Computed values

half-Heusler HfIrSb
functional: DFT-r2SCAN
formation energy: -1.0 eV/atom